Computed values

Compound, Symmetry, Theory, Result
FrOsF6, R-3, DFT (PBEsol), elastic constant C44 2.80 GPa; largest spin moment on one atom 1.587 μB; Poisson's ratio (Hill average) 0.240; longitudinal speed of sound in a polycrystal 1.622 km/s; transverse speed of sound in a polycrystal 0.949 km/s; elastic Debye temperature 116.8 K
Zr4PdAg3, "P4/mmm, tetragonal", MACE-MPA-0 (machine-learned potential), elastic constant C44 51.89 GPa; Poisson's ratio (Hill average) 0.379; longitudinal speed of sound in a polycrystal 4.132 km/s; transverse speed of sound in a polycrystal 1.825 km/s; elastic Debye temperature 227.2 K
NaAg2BiBr6, "R3, rhombohedral", PET-OMat-S (machine-learned potential), elastic constant C44 4.30 GPa; Poisson's ratio (Hill average) 0.402; longitudinal speed of sound in a polycrystal 2.424 km/s; transverse speed of sound in a polycrystal 0.981 km/s; elastic Debye temperature 105.0 K
Ti2WCu6, "P6/mmm, hexagonal", PET-MAD-S 1.6 (machine-learned potential), elastic constant C44 32.04 GPa; Poisson's ratio (Hill average) 0.323; longitudinal speed of sound in a polycrystal 4.962 km/s; transverse speed of sound in a polycrystal 2.539 km/s; elastic Debye temperature 360.4 K